Computed values

adsorption of C2H4 on fluorinated anatase TiO2(101) bearing 5.2 terminal and 5.2 bridging F per nm² (coverage 0.86 per nm², intact) was studied in r2SCAN+rVV10, where its shortest adsorbate-surface C(ads)···F(surf) contact (non-bonded) equals 3.04 Å, its largest adsorption-induced change in C-C bond length equals 0.001 Å and its largest C-H bond length change upon adsorption equals 0.001 Å.